K<sub>4</sub>InTi<sub>4</sub>SbTe<sub>8</sub> (space group P3m1) was studied in PBEsol, where its shear modulus equals 18 GPa and its Young's modulus equals 46 GPa.

Within r²SCAN+U, SrCr<sub>2</sub>ReO<sub>6</sub> (space group R-3) is found to have a shear modulus of 47 GPa and a Young's modulus of 123 GPa.

Hf<sub>2</sub>Ti<sub>3</sub>C<sub>4</sub> (space group C2/m) was studied in r2SCAN, where its shear modulus equals 153 GPa and its Young's modulus equals 366 GPa.

Nb<sub>2</sub>Mn<sub>2</sub>Al (space group C2/m) was studied in PBEsol, where its shear modulus equals 90 GPa and its Young's modulus equals 235 GPa.

Within PBEsol, Zr<sub>3</sub>Co<sub>2</sub>Ni<sub>2</sub>Sn<sub>3</sub> (space group I-4m2) is found to have a shear modulus of 76 GPa and a Young's modulus of 194 GPa.

Within r2SCAN, NaV<sub>3</sub>O<sub>6</sub> (space group P6<sub>3</sub>/m) is found to have a shear modulus of 87 GPa and a Young's modulus of 223 GPa.

Within r2SCAN, La3V4O12 (space group P21/m) is found to have a shear modulus of 97 GPa and a Young's modulus of 249 GPa.

MgScAlHfO6 (space group R3) was studied in r2SCAN, where its shear modulus equals 98 GPa and its Young's modulus equals 249 GPa.

CuCrO4 (space group Cmcm) was studied in r²SCAN+U, where its shear modulus equals 41 GPa and its Young's modulus equals 106 GPa.

MnFeAs (space group P-62m) was studied in r2SCAN, where its shear modulus equals 48 GPa and its Young's modulus equals 121 GPa.

Mn2Ni2H (space group Cmce) was studied in r2SCAN, where its shear modulus equals 81 GPa and its Young's modulus equals 204 GPa.

Within r2SCAN, LuCoC (space group P2<sub>1</sub>/c) is found to have a shear modulus of 37 GPa and a Young's modulus of 100 GPa.

NaHgAs (space group Pnma) was studied in r2SCAN, where its shear modulus equals 16 GPa and its Young's modulus equals 43 GPa.

Nb<sub>2</sub>V<sub>10</sub>Au<sub>3</sub>Hg (space group Pmmm) was studied in r2SCAN, where its shear modulus equals 75 GPa and its Young's modulus equals 193 GPa.

Within r2SCAN, aluminum nitride (AlN) (space group Fd-3) is found to have a shear modulus of 55 GPa and a Young's modulus of 141 GPa. In experiments on AlN (P63mc), the shear modulus is 131 GPa (ceramic, average over several tests, plate impact tests) and the Young's modulus is 310 GPa (ceramic, 99.8% pure).

BiInSe2 (space group C2/m) was studied in r²SCAN+rVV10, where its shear modulus equals 12 GPa and its Young's modulus equals 33 GPa.